Simulation summary

crystal & symmetry & system & method & result \\
\hline
B$_{4}$P$_{3}$N & Imm2, #44 & +3% equibiaxial strain in (010), other strain components zero & r²SCAN+rVV10 & average nearest-neighbor distance 1.681 Å; minimum distance from B to its nearest neighbors 1.503 Å; longest center-to-vertex distance in the B coordination polyhedron 1.865 Å \\
InGa$_{2}$AlSb$_{4}$ & P$\bar{4}$2m, #111 & +2% equibiaxial strain in (001), other strain components zero & HSE06 & average nearest-neighbor distance 2.728 Å; minimum distance from Ga to its nearest neighbors 2.714 Å; longest center-to-vertex distance in the Ga coordination polyhedron 2.714 Å \\
Zr$_{2}$Ti$_{2}$SnSb & I4mm, #107 & constrained to the Zr$_{2}$Ti$_{2}$BiSb lattice & r²SCAN & average nearest-neighbor distance 2.884 Å; average nearest-neighbor distance at the 9-coordinate Sn site 2.918 Å \\
WCu$_{2}$ & P6/mmm, #191 & constrained to the TiCu$_{2}$ lattice & r²SCAN & average nearest-neighbor distance 2.466 Å; average nearest-neighbor distance at the 14-coordinate W site 2.713 Å \\